Calculated properties

* K2SnGeF6 (Pm): r²SCAN+rVV10 magnetic moment per atom 0.00 μ_B/atom